Task: estimate the r2SCAN on HSE06 geometries result for a lithium–boron defect pair (Li_Al–B_Al) in wurtzite AlN (charge -1, spin 1/2, about C1 symmetry, nucleus: N with 1 B at 1.60 Å and 2 Al at 1.95 to 1.96 Å, with the most spin) (remark: in a test radical the isotropic part was over 25% off the all-electron value).
Answer: isotropic hyperfine parameter A_iso of ¹⁴N 49.7 MHz and ¹⁴N dipolar HFCC A_dip (A∥ = A_iso + 2A_dip) 35.8 MHz